With PBEsol, we obtain for a neutral Pt vacancy in RuPt4 [I4/m] (30-atom cell) a density of states within about 0.4 eV of the Fermi level of 1.296 states/eV per atom.